DFT results

Q: What does r2SCAN give for NaHClBr (Cm)?
A: The volume per atom is 25.6 Å³/atom.

Q: What does revPBE0 give for cobalt(II) sulfate (CoSO₄) (Pnma) (remark: not the ground state)?
A: The computed largest Eg near the Fermi energy is 5.698 eV, the computed energy gap between occupied and unoccupied states is 5.698 eV and the maximum local spin moment is 2.703 Bohr magnetons.
In the lab, it shows an ordered moment of 3.2 μB (β, powder, for Co, non-collinear antiferromagnetic state, low temperature, neutron diffraction).

Task: estimate the PBEsol result for the (110) surface of Fe2CoPd3 (P4/mmm) (7.5 Å film).
Answer: work function φ 4.73 eV

Task: estimate the HSE06 result for the point defect Mg_Ca in Al₄IrCaSi₂ (P4/mmm) (1 in 4).
Answer: substitution energy E_sub 2.00 eV

Q: What does PBEsol give for a (101̄1) slab of Mg₃Ba (P6₃/mmc) (8.2 Å film) (remark: doubtful: the cell, or its vacuum, may be too small for this result)?
A: The surface energy σ is 0.46 J/m2.

Task: estimate the PBEsol result for a (100) slab of GaCo₂Y₂ (Cmmm) (7.4 Å film).
Answer: surface energy σ 1.61 J/m2

Task: estimate the HSE06 result for the point defect Va_Cl× in In₂CuSe₃Cl (P1) (35-atom cell).
Answer: computed largest Eg near the Fermi energy 1.485 eV, computed energy gap between occupied and unoccupied states 0.283 eV, total magnetization of the cell 1 Bohr magnetons and maximum local spin moment 0.288 Bohr magnetons

Q: What does PBEsol+DMFT give for the point defect Cr_Nb in Al₂Nb₃C (P4₁32) (8.33% Cr)?
A: The largest screened d-shell local moment in the paramagnetic phase is 1.311 Bohr magnetons and the largest instantaneous d-shell magnetic moment is 2.386 Bohr magnetons.

Task: estimate the r2SCAN+rVV10 result for CaHOF (Pmn2₁).
Answer: computed Eg^dir 5.705 eV

Q: What does r2SCAN give for Cu₂AgLa₈ (C2/m)?
A: The unit cell dimension a is 18.88 Å, the cell length b is 5.278 Å, the lattice parameter c is 7.132 Å, the density is 6.621 g/cm³, the avg. NN distance rNN is 2.968 Å and the conventional unit-cell parameter β is 108.2 °.

Task: estimate the MACE-MPA-0 (machine-learned potential) result for the point defect Sbᵢ× in YSb₄Te₇ (P3̄m1) (36-atom cell, from the pure elements) (remark: doubtful: it includes the strain energy of another functional's geometry).
Answer: E_f 1.81 eV

Task: estimate the HISS result for a (111) slab of In₂Sc₆N (Fm3̄m) (10.3 Å film).
Answer: density of states within about 0.2 eV of the Fermi energy 0.637 states/eV per atom